the In_Ge defect with 5 Ti, 2 Ge and 2 Si neighbours in amorphous Ti0.50(Si,Ge)0.50 at its contact with the Si0.5Ge0.5 substrate (site 15, wide sample 4) was studied in r²SCAN (our DFT code, on VASP's structure), where its impurity segregation energy from the bulk equals -0.41 eV and its Φ_Bn shift equals 0.019 eV.
the P jump along Ge–O–Si³⁺ in Si(111)/SiO2 interface model A (Ge replacing Si³⁺, across 36, Si–O–Si bond angle of 152°) was studied in HSE06 (CP2K, on relaxed structures, arrangements: 3, mesh: 1, spin orbit: False), where its E_form vs. the atom in crystalline Si equals 2.06 eV.
Within HSE06+SOC, P for Si in plane 2 (site 4, with 1 Ti and 4 Si as neighbours) at a contact of amorphous Ti0.33Si0.67 on Si, sample 2 is found to have an impurity segregation energy from the bulk of -0.64 eV and a Φ_Bn shift of -0.186 eV.
Within r²SCAN, a Σ5(310) grain boundary in Mo with a vacancy at the tight site is found to have a segregation energy per defect of -3.01 eV, a grain boundary energy per unit area of 1.86 J/m² and an excess volume per unit grain boundary area of 0.267 Å.
Within HSE06 (VASP, free layers: 2, k points: 12, layers: 4), O on a monolayer Tc skin over a Cu interlayer on Tc(0001) is found to have an oxygen adsorption energy (θ = 1/4 ML) of -4.02 eV and a Δφ(θ = 1/4 ML) of -0.26 eV.
Within r²SCAN (CP2K, on a learned potential's structure, mesh ang: 28, transmission mesh ang: 130), a Σ11(113) grain boundary in Cu with C in hole 1, in a 2-fold cell is found to have a specific resistance AR of 0.533 fΩ m².
the reaction HF + F3Si–OSiF3 → products was studied in MP2 (PySCF, basis: jun-cc-pV(Q+d)Z), where its net energy change on reaction equals -0.150 eV.
Within the mean of r²SCAN and BEEF-vdW, oxygen on Ru(0001), after 1000 L of O2 at 250 K is found to have a differential adsorption energy of atomic oxygen at the coverage reached of -1.43 eV and a mean E_ad of atomic oxygen of -2.29 eV.
the Sn-for-Si substitution at plane 5, site 3 (4-fold coordinated by Si) in a-Ni0.50Si0.50-on-Si contact sample 4 was studied in r²SCAN, where its ΔV (doped − undoped) equals 7.04 Å3, its post-dopant-removal residual energy equals 0.00014 eV and its absolute residual volume change after dopant removal equals 0.18 Å3.
adsorbed oxygen on a single-layer Pt skin on Ir(111) (slab strained by +2%) was studied in r²SCAN (VASP, free layers: 2, k points: 12, layers: 4, spin orbit: False), where its oxygen adsorption energy (θ = 1/4 ML) equals -0.86 eV and its out-of-plane O vibration frequency at 1/4 monolayer equals 465 1/cm.
a Σ9(114) boundary in copper with sulfur substituting for the host atom at the large-volume site was studied in HSE06 (our DFT code, on a learned potential's structure, coarse mesh), where its segregation energy per defect equals 0.11 eV and its grain boundary energy per unit area equals 0.67 J/m².
Si hopping along Si³⁺-O-Si³⁺ at a Si(111)/SiO2 interface, model A (across 14: Si-O-Si 136°) was studied in HSE06 (VASP, on relaxed structures, arrangements: 3), where its E_form vs. the atom in crystalline Si equals 3.83 eV.